Simulation summary

Compound; System; Method; Minimum adsorbate–surface N–Rh distance [Å]; d(N–H) in the adsorbate [Å]
NH3 adsorbed on (111)-oriented rhodium after prior adsorption of 1.3 C₅H₅ groups per nm²; in-plane cell area 1.57 nm²; rev-vdW-DF2; 2.14; 1.02